Simulation summary

crystal, case, theory, remark, result
bare GaAs(110), "surface As atom (bonded to 3 Ga, and to Si of the adsorbate; 0.4 Å below the adsorbate-free surface's top heavy atom) beside reacted SiCl4 (split into Cl3Si (on As) and Cl (on Ga)), coverage 0.74 per nm²", PBEsol ΔSCF on r²SCAN+rVV10 geometries, "its lab check passed, but had no case like this; other products may be lower", As 3d5/2 relative binding energy (substrate line set to zero) 0.59 eV
"bare, unpassivated NiSi(010) (space group No. 62, Pnma setting, b shortest)", "As atom (bonded to 3 H, and to Ni of the surface) of intact adsorbed AsH3, 0.89 nm⁻² coverage", PBEsol ΔSCF on r²SCAN+rVV10 geometries, "not checked against measurements; the thin slab distorts; the surface is metastable, as it has a lower form; at best metastable, as a reacted form is lower", "ΔEB(As 3d5/2) relative to As bound to 3 H in AsH₃(g), with the adsorbate-free work function φ added to the Fermi-referenced EB -1.61 eV"
bare amorphous InGaZnO4, "As atom (bonded to 3 H, and to Zn of the surface) of intact adsorbed AsH3, coverage 0.86 per nm²", PBEsol ΔSCF on r²SCAN+rVV10 geometries, "not checked against measurements; one small patch, and a learned potential made the glass", shift in As 3d5/2 core ionisation energy relative to arsenic attached to 3 H in AsH₃ gas 0.57 eV
clean Cu(111) surface, "As atom (bonded to 3 Cl, and to Cu of the surface) of intact adsorbed AsCl3, 1.14 nm⁻² coverage", RPBE ΔSCF on r²SCAN+rVV10 geometries, "not checked against measurements; at best metastable, as a reacted form is lower", "ΔEB(As 3d5/2) relative to As bound to 3 Cl in AsCl₃(g), with the adsorbate-free work function φ added to the Fermi-referenced EB -3.57 eV"
gaseous triethylarsine (AsEt3), "As atom (bonded to 3 C), molecule in isolation", PBEsol ΔSCF on r²SCAN+rVV10 geometries, "its lab check passed, but lacked some of these elements", shift in As 3d5/2 core ionisation energy relative to arsenic attached to 3 H in AsH₃ gas -1.66 eV
hydroxyl-covered monoclinic HfO₂(1̄11) with OH densities of 2.3 nm⁻² (terminal) and 2.3 nm⁻² (bridging), "As atom (bonded to 3 H, and to Hf of the surface) of intact adsorbed AsH3, 0.76 nm⁻² coverage", HSE06 ΔSCF on r²SCAN+rVV10 geometries, not checked against measurements, shift in As 3d5/2 core ionisation energy relative to arsenic attached to 3 H in AsH₃ gas -0.74 eV